Computed values

Crystal	Symmetry	System	Functional	Remark	E$_{surf}$ [J m-2]
(0 1 1)-oriented monoclinic LiLa$_2$BiO$_6$ surface	P2$_1$/c	-	r²SCAN	-	0.87
Rh9As8	Fm-3m	(331) surface	r2SCAN+rVV10	perhaps lowered by a distortion	1.07
Zn3Ga2N4	P63/mmc	(10-12) surface	r²SCAN	may be polar	1.68
Ti3Sb	Cmme	(010) surface	r²SCAN	-	1.47
(0 0 1)-oriented monoclinic NaBaHfSbO$_6$ surface	P2$_1$/m	-	r²SCAN	-	1.23
(1 1 2)-oriented tetragonal Mo$_4$NiC$_2$ surface	I4/mmm	non-spin-polarized	r²SCAN	-	1.96
(1 0 0)-oriented tetragonal Fe$_4$N$_3$ surface	I4/mmm	-	r²SCAN	-	1.20
(3 3 1)-oriented pyrochlore lanthanum cerate surface	-	same orientation, cut at a different position	r2SCAN+rVV10	-	1.22
(0 1 0)-oriented orthorhombic ordered Ga$_{0.25}$Al$_{0.75}$N surface	Pmn2$_1$	-	r2SCAN+rVV10	-	2.38
Zn2OSe	I-42d	(110) surface	r²SCAN	-	0.57
(0 1 0)-oriented monoclinic Zr$_4$W$_3$Re$_5$ surface	Pm	-	r²SCAN	-	3.06
(1 1 0)-oriented orthorhombic Cs$_2$MgSe$_2$ surface	Ibam	-	r2SCAN+rVV10	-	0.27
(2 2 1)-oriented cubic Ba$_4$Ir$_3$Si$_{20}$ surface	Pm$\bar{3}$n	-	r²SCAN	perhaps lowered by a distortion	0.93
(10$\bar{1}$1)-oriented trigonal TiMo$_3$C$_4$ surface	P$\bar{3}$m1	-	r²SCAN	-	2.39
(10$\bar{1}$0)-oriented hexagonal Hf$_2$Ga$_2$N surface	P6$_3$/mmc	-	r²SCAN	-	1.33
Fe2Pd5Pt2	Cm	(10-1) surface	r²SCAN	-	1.77
(3 1 0)-oriented cubic Nd$_3$Ni$_6$Si$_2$ surface	Im$\bar{3}$m	non-spin-polarized	r²SCAN	-	1.47
(1 0 1)-oriented tetragonal NaLi$_4$Mg$_4$Zn$_5$BeAl$_5$Te$_{20}$ surface	I$\bar{4}$	-	r²SCAN	perhaps lowered by a distortion	0.43
(1 1 1)-oriented monoclinic HgGeSiO$_5$ surface	C2/c	-	r²SCAN	-	0.76
(3 1 1)-oriented monoclinic Sr$_5$Ge$_2$ surface	C2/c	-	r²SCAN	-	0.56
(3 0 1)-oriented tetragonal NaAgBeSiS$_4$ surface	I$\bar{4}$	-	r²SCAN	-	0.44
(1 3 0)-oriented orthorhombic KLa$_2$Te$_3$ surface	Immm	-	r2SCAN+rVV10	-	0.48
Zn18Ga3Al20As19S20	Cm	(001) surface	r²SCAN	may be polar	0.80
(2 1 1)-oriented tetragonal CaCu$_2$O$_4$ surface	I4$_1$/a	-	r2SCAN+U+rVV10	may be polar	1.61